First-principles data

YMg₁₁Zn in C2/m by r2SCAN → width of hyperbolic range 0.00 eV, mean interband ε2 from 800 to 2500 nm 63
RbPuSnSe3 in P21/m by r2SCAN+rVV10 shifted to the HSE06 gap → refractive index at 589 nm (at 5° from c) 2.45, refractive index at 589 nm (nearly perpendicular to the bc plane) 2.64, refractive index at 589 nm (along b) 3.19
K2NdPmTe4 in P2/m by r2SCAN+rVV10 → distance to the next valence band 0.00 eV
PmTb₂In₃Te₆ in C2/m by HSE06 (remark: 4f levels left out) → theoretical least direct gap 1.00 eV